Simulation summary

formula, symmetry, system, method, remark, result, lab value
gadolinium phosphide (GdP), -, "slab model of the (001) surface, about 8 Å thick", DFT-HSE06, -, largest spin moment on one atom 6.885 μB, -
Sr12Cd8GeP15, Cm, -, optPBE-vdW, doubtful, largest spin moment on one atom 0.050 μB, -
iron(II) niobate (FeNb₂O₆), C2/m, -, LDA+U, -, largest spin moment on one atom 3.719 μB, "FeNb2O6 (Pbcn): ordered moment 3.87 μB (for Fe, 4.2 K)"
RhNbBaO₆ (112̄0), P312, 10.5 Å film, DFT (LDA), -, largest spin moment on one atom 0.566 μB, -
Ni₅Ba₆O₁₅, R32, -, PBEsol+SOC, -, "largest spin moment on one atom 1.476 μB; largest orbital moment on one atom, in size 0.105 μB", -
CuBa₂Si₂O₇, P4̄2₁m, -, PBEsol+U+D3(BJ), -, largest spin moment on one atom 0.721 μB, -
Y5Ru2O12, C2/m, -, DFT-r2SCAN, "doubtful: differences from other cells or methods may come from unequal k-meshes, smearings or other settings", largest spin moment on one atom 1.774 μB, -
Zn₂CuP₂O₈ (001), P1̄, 18.4 Å film, DFT-HSE06, -, largest spin moment on one atom 0.775 μB, -
Mn2NiO8, P-3, -, DFT-HSE06, -, largest spin moment on one atom 1.635 μB, -
VCrRbCl₆ (112̄0), P312, 6.2 Å film, DFT (LDA), -, largest spin moment on one atom 3.703 μB, -
VAgRb₂Se₄ (100), Fddd, 5.9 Å film, HISS, -, largest spin moment on one atom 2.088 μB, -
KIrF6, R-3m, -, DFT-r2SCAN, -, largest spin moment on one atom 1.063 μB, -
MnUBa₂O₆, Fm3̄m, -, HLE17, doubtful, largest spin moment on one atom 4.153 μB, -
HgK₂Cs₂As₂, R3̄m, "V_Cs⁰ center, 28-atom cell", HLE17, -, largest spin moment on one atom 0.073 μB, -
CrNaK₂F₆, Fm3̄m, -, DFT-PBEsol, -, largest spin moment on one atom 2.487 μB, -
FeFr₃F₆, Fm3̄m, -, DFT-PBEsol, -, largest spin moment on one atom 4.040 μB, -
melilite-type CuBa₂Ge₂O₇ (100), -, 8.5 Å film, DFT-r2SCAN, -, largest spin moment on one atom 0.577 μB, -
V₅Cs₂O₁₃, I4mm, "v_O⁰ center (site 3 of 4), 40-atom cell", DFT-r2SCAN, doubtful, largest spin moment on one atom 1.294 μB, -
VBa₂Se₃S, P2₁, -, DFT-HSE06, -, largest spin moment on one atom 1.068 μB, -
VRb₂Cl₃F (100), Immm, 10.5 Å film, DFT-PBEsol, not the ground state, largest spin moment on one atom 2.304 μB, -
NiBa₂B₂O₆, C2/m, -, N12-SX, -, largest spin moment on one atom 1.757 μB, -
Ni₂CoNaO₆ (010), C2/m, 12.5 Å film, HSE12s, -, largest spin moment on one atom 1.171 μB, -
VNiO₄, Imma, -, EV93, -, largest spin moment on one atom 0.778 μB, -
stannite Cu2ZnGeS4, I-42m, "Re substituting for Zn, 1 in 5", MS0, -, largest spin moment on one atom 0.219 μB, -